The reaction O-[C4H12NSi]* + Hf(NEtMe)4 → O-Hf(NEtMe)3* + [C4H12NSi]NEtMe (Hf(NEtMe)4 = tetrakis(ethylmethylamido)hafnium) at a full inhibitor layer of bis(dimethylamino)dimethylsilane (bound by SiMe2(NMe2)2 + H* → SiC4H12N* + C2H7N; 1.7 per nm²) on amorphous HfO₂ with 6.7×10¹⁴ OH/cm² (1.19 nm² periodic slab model) was studied in rev-vdW-DF2//r²SCAN+rVV10 (remark: not checked against measurements; a higher saddle may lie on the way; from a constrained structure, not a true saddle; one patch of a glass that a learned potential made; other bonds change too; the true top may be higher), where its transition-state energy (relative to the separated reactants) equals 1.08 eV.